Computed values

## Ir4CuAl2Ga in Fmm2
r²SCAN results
crystallographic density D$_{x}$: 14.86 g/cm^3
mean NN distance: 2.570 Å
Ga–neighbour distance averaged over the 8 closest atoms: 2.588 Å
Al–neighbour distance averaged over the 8 closest atoms: 2.589 Å

## Al5As2Sb3 in Cm
r²SCAN results
crystallographic density D$_{x}$: 4.043 g/cm^3
mean NN distance: 2.528 Å
lattice parameter a: 14.03 Å
unit cell dimension b: 4.230 Å
lattice parameter c: 10.35 Å
lattice angle β of the conventional cell: 119.6 degrees

## Al3 As2 B1 N2 in Cm, monoclinic
r²SCAN results
crystallographic density D$_{x}$: 4.012 g/cm^3
mean NN distance: 1.889 Å
mean B NN distance: 1.590 Å

## H3 Lu3 Se2 Te1 in R32, rhombohedral
r²SCAN results
crystallographic density D$_{x}$: 9.062 g/cm^3
mean NN distance: 2.427 Å
lattice parameter a: 6.602 Å
lattice parameter c: 11.85 Å
Te–neighbour distance averaged over the 12 closest atoms: 2.966 Å
Se–neighbour distance averaged over the 12 closest atoms: 2.952 Å

## Hf2 Mg1 Sb8 Sr3 Zr2 in C2/m, monoclinic
r²SCAN results
crystallographic density D$_{x}$: 6.379 g/cm^3
mean NN distance: 3.006 Å
lattice parameter a: 14.72 Å
unit cell dimension b: 8.497 Å
lattice parameter c: 8.956 Å
lattice angle β of the conventional cell: 123.2 degrees

## antimony oxysulfide in Cmc2$_{1}$, orthorhombic
r²SCAN results
crystallographic density D$_{x}$: 4.883 g/cm^3
mean NN distance: 2.327 Å
lattice parameter a: 3.831 Å
unit cell dimension b: 16.20 Å
lattice parameter c: 7.093 Å
mean Sb NN distance: 2.145 Å
lab value: Sb2OS2 (kermesite, P-1): density 4.68 g/cm³ (specific gravity)

## Co5 Cu1 Pt2 in Cmmm, orthorhombic
GGA-PBEsol results
crystallographic density D$_{x}$: 13.12 g/cm^3
mean NN distance: 2.519 Å
lattice parameter a: 5.093 Å
unit cell dimension b: 7.298 Å
lattice parameter c: 5.096 Å
Cu–neighbour distance averaged over the 12 closest atoms: 2.567 Å

## Bi4 U3 Y1 in Pm$\bar{3}$m, cubic
GGA-PBEsol results
crystallographic density D$_{x}$: 11.20 g/cm^3
mean NN distance: 3.120 Å
lattice parameter a: 6.239 Å
U–neighbour distance averaged over the 6 closest atoms: 3.120 Å
Y–neighbour distance averaged over the 6 closest atoms: 3.120 Å